Computed values

KO₂F₂ in C2/m, monoclinic by GGA-PBEsol -> formation energy from the elements -1.1 eV per atom